{"formula": "CaYAlO4", "sg": "I4mm", "xc": "r2SCAN meta-GGA", "volume [Å³/atom]": 11}
{"formula": "CuIrO2", "sg": "Pmmm", "xc": "r2SCAN meta-GGA", "energy of formation [eV/atom]": -0.6}
{"formula": "ScNi2Pd4", "sg": "P21/m", "case": "(010) surface", "xc": "r2SCAN meta-GGA", "surface energy [J/m2]": 1.8}
{"formula": "LiFeGa2", "sg": "Fm-3m", "xc": "r2SCAN meta-GGA", "shear modulus [GPa]": 44, "Young's modulus [GPa]": 112}